First-principles data

Crystal & Space group & System & Method & Remark & Ionization potential [eV] \\
\hline
ScGa3C3 & P-6m2 & (11-20) surface, 6.9 Å film & DFT (PBEsol) & - & 3.8 \\
ScBiSb2Te6 & Cm & sheet, 2 layers & HSE06 hybrid DFT & doubtful & 5.7 \\
HfSSe & P3m1, no. 156 & 2D sheet, 1 layer & PBE0@PBE & doubtful: the k-mesh, or the interpolation on it, may be too coarse & 6.5 \\
ordered Mg$_{0.5}$Cd$_{0.5}$S(11$\bar{2}$0) surface & R$\bar{3}$m, no. 166 & 15.2 Å film & LAK & - & 5.4 \\